Calculated properties

| crystal | functional | formation energy [eV per atom] | observed |
|---|---|---|---|
| AlB2-type HfB<sub>2</sub> | hybrid DFT (HSE06) | -1.09 | formation enthalpy -80 kcal/mol (298 K) |